{"compound": "orthorhombic NbWCSi", "space_group": "No. 25", "method": "r²SCAN", "density [g/cm³]": 9.664, "mean distance to the nearest neighbour [Å]": 2.311, "lattice constant a [Å]": 2.854, "lattice constant b [Å]": 2.892, "lattice constant c [Å]": 6.598, "mean distance from the Nb site to its 2 nearest neighbours [Å]": 2.256}